Calculated properties

compound & symmetry & system & method & electron affinity (EA) [eV] \\
\hline
BeZnTe2 & - & (010) film, about 8 Å thick ({11-20} on the underlying hexagonal axes), with S for the outermost Te & DFT (r2SCAN) & 3.0 \\
cubic CaF2(311) surface & - & 11.5 Å slab & DFT (r2SCAN) & 1.1 \\
Li2PtH6(111) surface & Fm-3m, No. 225 & 11.4 Å slab & hybrid DFT (HSE06) & 2.6 \\
CdGeN2 & I-42d & (110) surface, 6.9 Å film & DFT (r2SCAN) & 4.5 \\